Computed values

Compound & Symmetry & Method & Shear modulus [GPa] & Young's modulus [GPa] \\
\hline
AlVO4 & P-1 & r²SCAN & 104 & 259 \\
dolomite-type CaSn(BO₃)₂ & - & r²SCAN & 64 & 165 \\